| formula | space group | system | theory | electron affinity [eV] |
|---|---|---|---|---|
| tetragonal PtSe (100) surface | P4₂/mmc, No. 131 | terminated by a half layer of PtSe₂ over Pt, from the bulk band edges | HSE06 | 5.29 |
| triclinic BaSrLaBiO₆ (001) surface | P1̄, No. 2 | terminated by 2 O over LaBi, from the bulk band edges | r²SCAN | 2.78 |
| monoclinic Ba₂LaTaO₆ (001) surface | P2₁/c, No. 14 | terminated by O over 2 Ba, from the bulk band edges | HSE06 | -0.42 |
| rhombohedral Sr₃GaRhO₆ (011̄2) surface | R3̄c, No. 167 | terminated by a half layer of SrGa over O, from the bulk band edges | HSE06 | 0.13 |
| monoclinic CdSnSbP (001) surface | Cc, No. 9 | terminated by a half layer of SbP over CdSn, from the bulk band edges | HSE06 | 4.44 |
| monoclinic Ca₂SnO₂S₂ (201̄) surface | C2/m, No. 12 | terminated by Ca over O, from the bulk band edges | r²SCAN | 2.18 |
| monoclinic AgVP₂O₇ (001) surface | P2₁/c, No. 14 | terminated by 2 O over P₂O, 2 O and O, from the bulk band edges | r2SCAN+U | 7.24 |
| cubic La₃Bi₅O₁₂ (211) surface | I4̄3m, No. 217 | terminated by La₂Bi₂O over O, from the bulk band edges | r²SCAN | 1.85 |